PET-OMat-S (machine-learned potential) gives InAlP₂ (F-43m, no. 216) an average volume per atom of 23.5 Å³/atom.
RPBE gives CuNb (Pm-3m) a ΔEf of 0.22 eV atom⁻¹.
DFT-PBE gives Ru₂N (R-3m, no. 166) a near-Fermi-level density of states (DOS, window half-width ≈ 0.2 eV) of 1.010 states/eV per atom and a ⟨vF⟩ of 4.575 10⁵ m/s.
PET-OMat-S (machine-learned potential) gives Mg₄STe₃ (P-4m2, no. 115) (remark: without LO-TO splitting) a highest-frequency Γ mode without LO–TO splitting of 305 1/cm.